DFT results

- AuCrTe2 (Cm): r²SCAN (remark: not the ground state) Au-site bond length averaged over the 5 nearest neighbours 2.812 angstrom